ZB Al0.67Sc0.33N containing hafnium dopants on 12.5% of cation sites and compensating cation vacancies at a site fraction of 4.17%, 0 GPa, Al24Sc16Hf6N48 quasirandom supercell, single configuration by HSE06 on r2SCAN+rVV10 geometries (remark: not checked against measurements) → valence-band-edge shift from the wurtzite phase, referenced to the anions 0.28 eV, conduction band edge position relative to the wurtzite conduction band edge, aligned at the anions -0.68 eV